Simulation summary

rutile SnO2, clean (110) surface, ordered monolayer of the carboxylic acid C3H6O2 (R-COOH → RCOO* + H*, R = ethyl, H* on a surface anion), molecules packed at 4.66 per nm², 2 to a cell; rev-vdW-DF2 (remark: not checked against measurements; sensitive to the slab's thickness; not every molecule is bonded to the surface; protons moved, so the layer isn't quite the equation's product); reaction energy per molecule (from the uncoated surface and the gas, negative if favourable): -1.93 eV; reaction energy per area (from the uncoated surface and the gas, negative if favourable): -9.0 eV/nm²